Computed values

Calculations on N substituting for O neighboring F substituting for O in bixbyite Sc2O3 (minimum-energy configuration at every charge state) with r2SCAN (remark: not checked against measurements) yield a lowest principal value of the elastic dipole (positive if it expands the crystal) (charge 0) of 2.8 eV, a middle principal value of the elastic dipole (positive if it expands the crystal) (charge 0) of 3.6 eV and a highest principal value of the elastic dipole (positive if it expands the crystal) (charge 0) of 5.3 eV. Calculations on the band of the antisymmetric Ga-N stretch of N bonded to three Ga and Mo (the 3rd highest in wavenumber of 3 such; one mode per cell) at the reacting site after the step MoO2Cl2 → MoO2Cl* + Cl* on clean GaN(10-10) (1.0 nm² surface cell) with PBEsol (remark: the product may have lower forms) yield a harmonic wavenumber of 478 cm-1. Calculations on the Os–Ir pair (neutral atoms, isolated) (head-on approach along the lowest potential curve found, at the stated c.m. energy) with scalar-relativistic CCSD(T) (remark: not checked against measurements; lacks spin-orbit coupling, which matters here) yield a distance of closest approach (at 1 eV) of 1.781 Å, a distance of closest approach (at 3 eV) of 1.723 Å, a distance of closest approach (at 10 eV) of 1.602 Å, a distance of closest approach (at 30 eV) of 1.438 Å, a distance of closest approach (at 100 eV) of 1.218 Å and a distance of closest approach (at 300 eV) of 1.001 Å. With B3LYP-D4/C-PCM with no outer waters, we obtain for [Cr(C2H3O2)(OH)(H2O)4]+ (solvent: water) (octahedral, quartet, ligand bound by 1 carboxyl O; ligand, in any protonation state: acetate) a highest harmonic wavenumber of 3810 cm-1. With r²SCAN+rVV10, we obtain for a shorted capacitor of polar (Pca21) Hf0.5Zr0.5O2 (001) between TaC(001) electrodes (8 cation planes thick, ordered alloy, rock-salt TaC strained to fit the film, abrupt single-domain model, polarization counted from cubic fluorite, at the interface that the polarization points toward) (remark: not checked against measurements; the electrode is strained by up to 5.3%) an areal density of contacts from the film's Zr to the electrode's C of 3.8 per nm², a shortest length of contacts from the film's Zr to the electrode's C of 2.45 Å, a mean length of contacts from the film's Zr to the electrode's C of 2.50 Å, an areal density of contacts from the film's Zr to the electrode's Ta of 15.1 per nm², a shortest length of contacts from the film's Zr to the electrode's Ta of 3.18 Å and a mean length of contacts from the film's Zr to the electrode's Ta of 3.49 Å. With PBEsol, we obtain for a single molybdenum atom adsorbed on the Si-terminated (101) facet of C11b-structured MoSi2 (ideal bulk truncation, energetically most favorable termination) (remark: the same calculation in r2SCAN missed its lab check on pure metals' adatoms; a lower path may exist; this ideal face wouldn't be stable in equilibrium) a migration barrier (across [010]) of 1.69 eV. Calculations on the band of the Si-N stretch of NH2 bonded to Si (2 modes per cell) at the reacting site after the step N-H* + HfCp(NMe2)3 → N-Hf(C5H5)(NMe2)2* + HNMe2 on β-Si3N4(0001) with NH2 and NH coverages of 6.0 and 6.0 nm⁻² (1.5 nm² surface cell) with r²SCAN+rVV10 (remark: not checked against measurements; the product may have lower forms) yield an infrared intensity (per cell, field normal to the surface) of 2.0 km/mol. Calculations on an P atom on the Si site of a Si dangling bond backed by three N, near the interface of Si3N4 on the polar faces of GaN (5.1 Å inside the a-Si3N4 layer, measured from interface 2 with the N-face (000-1) of GaN) with HSE06 (remark: one site in one model; the defect moves or rebonds away from this site) yield a net spin moment (charge state +2) of 0.00 μB, a length of the P atom's shortest bond, to N (charge state +2) of 1.518 Å and an intrinsic atomic orbital (IAO) charge of the P atom (charge state +2) of 1.68 e. Calculations on the etch step (*O)2SiF2 + HF(g) + H2O(g) → (*O)SiF3 + *OH + H2O(g) (HF breaking the Si-O back bond, with H2O as the proton's relay; once the site has reacted with 1 HF) on a-SiO2 slab carrying 1.4 free OH per nm² of surface (Si site with initial bond lengths Si-F 1.58, 1.58 Å and Si-O 1.59, 1.60 Å, breaking the 1.60 Å bond, 1.45 nm² cell) with r²SCAN+rVV10 (remark: this method missed its lab check on barriers; a higher saddle may lie on the way; one patch of a glass that a learned potential made; one site of one small amorphous model; the saddle covers only a later part of the step; the saddle covers only part of the step; the saddle may be that of another motion; the surface is metastable, as it has a lower form) yield a reverse barrier (from the adsorbed products) of 0.85 eV. With HSE06 on r²SCAN geometries, we obtain for a Ga atom (bonded to 4 O; 3.06 Å from the defect) at an O vacancy holding two H (charge +2; as one H on metal and a hydroxyl; the missing O was bonded to 2 Ga and 1 Zn; nearest metals Ga at 1.8 Å, Ga at 2.1 Å, Zn at 2.5 Å, Ga at 2.9 Å and Ga at 3.1 Å) in a-Ga-Zn-O (cation ratio Ga:Zn = 5:1) (remark: such values missed their lab check; a learned potential made the glass) a quadrupole coupling C_Q of ⁷¹Ga of -8.8 MHz. With r2SCAN, we obtain for Os diffusion via vacancies in ZrN [Fm-3m] (substitutional on the N site, paired with V_N) (remark: not checked against measurements; activation energies built on it missed their lab check) a migration barrier (in all three dimensions) of 3.25 eV and a top of the highest hop in which the guest moves (above the lowest guest-vacancy pair) of 2.06 eV. With HSE06, we obtain for interstitial oxygen in amorphous indium gallium oxide (In:Ga = 1:1) (EF = E_CBM, μ = ½E(O2)) (remark: a learned potential made the glass; not checked against measurements, and a related check on crystals missed) a standard deviation over sites of the formation energy (charge -2) of 0.37 eV. With harmonic transition-state theory on r²SCAN+rVV10//rev-vdW-DF2, we obtain for the reaction WBr5* → WBr4* + Br* on Si-terminated tetragonal WSi2(112) precovered with 4.8 CH3 per nm² (supercell area of 1.24 nm²) (remark: the same calculation in rev-vdW-DF2 missed its lab check on clean surfaces' barriers; the surface itself rearranges; the layer rearranges into a higher form than its reference, and a lower one may exist; may be too fast, as any rise to the separated fragments isn't counted) a log10 of the forward rate constant in s⁻¹ (200 °C) of 8.9, a log10 of the forward rate constant in s⁻¹ (300 °C) of 9.6 and a log10 of the forward rate constant in s⁻¹ (400 °C) of 10.1. With HSE06, we obtain for S substituting for O neighboring Cu substituting for Zn in wurtzite ZnO (charge +1, spin 1, about Cs symmetry, nucleus: O with 1 Cu at 1.90 Å and 3 Zn at 2.02 to 2.03 Å, 1.9 Å from the atom with the most spin) a net p spin on the atom (in its PAW sphere) of 0.212 electrons. With rev-vdW-DF2, we obtain for Si3H8(ads) → SiH3SiH2(ads) + SiH3(ads) on TaSi2(10-12) (Si termination, Br precoverage 7.9 nm⁻²) (supercell area of 1.53 nm²) (remark: not checked against measurements; the surface itself rearranges; an adsorbed state may be short-lived; it may split as it lands; the layer has a lower arrangement that the search missed; may include a further rebuilding of the surface) a reaction energy (each species adsorbed separately) of 1.43 eV. With rev-vdW-DF2, we obtain for the band of the O-H stretch of hydrogen-bonded OH bonded to three Ti (the higher in wavenumber of 2 such; one mode per cell) at the reacting site after the step O-H* + MoO2Cl2 → O-MoO2Cl* + HCl on TiN(111) with the next N layer sites fully taken by O and one third of the O capped with H (0.9 nm² surface cell) (remark: such values missed their lab check in r2SCAN+rVV10; an idealized termination; the product may have lower forms) a harmonic wavenumber of 3346 cm-1.